Li6NbAsO8 [P2], +3% uniaxial strain along [010], other dimensions held by vdW-DF-C09 -> strain energy per atom 4.352 meV atom⁻¹, tension-positive uniaxial stress 4.902 GPa
Sc2GaY2N5 [I4/mmm], +1% uniaxial strain along [100] by PET-MAD-S 1.6 (machine-learned potential) -> strain energy per atom 1.118 meV atom⁻¹, tension-positive uniaxial stress 2.838 GPa
Ti4VCrC4 [C2/m], -2.4% biaxial strain in the (001) plane by GFN1-xTB (tight binding) -> strain energy per atom 12.46 meV atom⁻¹, mean biaxial stress (tension positive) -8.801 GPa
Ba3Ti2O7 [Fmm2], -1% biaxial strain in the (001) plane by rigid-ion Morse (force field) (remark: doubtful) -> strain energy per atom 2.638 meV atom⁻¹, mean biaxial stress (tension positive) -2.986 GPa